{"formula": "monoclinic GaAl2Li3O6", "sg": "C2/m, monoclinic", "xc": "PBE", "average electron effective mass [m₀]": 0.50}
{"formula": "ZnSc2O4 spinel", "xc": "LDA", "average electron effective mass [m₀]": 0.43}
{"formula": "monoclinic Cd3ZnTeSe2S", "sg": "Cm, monoclinic", "xc": "PBEsol", "average electron effective mass [m₀]": 0.07}
{"formula": "rhombohedral ordered InSe0.5S0.5", "sg": "R3m, rhombohedral", "xc": "LDA", "average electron effective mass [m₀]": 0.07}